First-principles data

When CV₂ (P3̄m1) is calculated with DFT (PBEsol) (remark: without LO-TO splitting), the top optical phonon is 699 cm-1. When O₃PbZn₂ (Immm) is calculated with DFT-LDA (remark: without LO-TO splitting), the top optical phonon is 563 cm-1. When AlCrFe₂ (F4̄3m) is calculated with SevenNet-0 (machine-learned potential) (remark: without LO-TO splitting), the top optical phonon is 338 cm-1. When IrO₆Ta₂ (P3̄m1) is calculated with SevenNet-l3i5 (machine-learned potential) (remark: without LO-TO splitting), the top optical phonon is 676 cm-1. We ran PET-OMat-S+D3(BJ) (machine-learned potential) on HgMgTe₆Zn₄ (P3m1) (remark: without LO-TO splitting) and found that its top optical phonon is 290 cm-1. When LiBa4Ta3O12 (Im-3m) is calculated with SevenNet-0 (machine-learned potential) (remark: without LO-TO splitting), the top optical phonon is 765 cm-1. We ran MACE-MPA-0 (machine-learned potential) on FeGa₂IrLa (I4̄m2) (remark: doubtful: it relaxed to a cell whose proportions differ from the given one's by over 8%; without LO-TO splitting) and found that its top optical phonon is 213 cm-1. When a sheet of TiS2 (+3% biaxial strain in its plane) is calculated with DFT-LDA (remark: without LO-TO splitting), the top optical phonon is 364 cm-1.